Computed values

compound  symmetry  system  theory  ionisation energy [eV]
trigonal CsKNa2Te2 (cesium potassium sodium telluride)  P-3m1  (10-10) surface, 13.9 Å thick  DFT-r2SCAN  4.13